Simulation summary

We ran r²SCAN on nickel and found that its near-Fermi-level density of states (DOS, window half-width ≈ 0.2 eV) is 1.276 states/eV per atom, its average Fermi velocity is 3.433 10⁵ m/s, its spin polarisation near the Fermi level is -77.57 %, its shear modulus (VRH average) is 107.1 GPa, its VRH Young's modulus is 276.4 GPa and its second-order elastic constant C11 is 310.5 GPa. In the lab, it shows a shear modulus of 75 GPa (fcc), a Young's modulus of 210 GPa (298 K) and a C11 of 246.5 GPa (fcc).